Calculated properties

Q: What does RPBE give for rutile MgF2 (P42/mnm)?
A: The highest zone-center phonon frequency with LO-TO splitting is 572 cm⁻¹.

In the lab, SrF2 (Fm-3m) shows a = 5.794 Å (fluorite type (C1)).
Q: What does LAK give for fluorite-type strontium fluoride?
A: The lattice parameter along the a axis is 5.814 Å.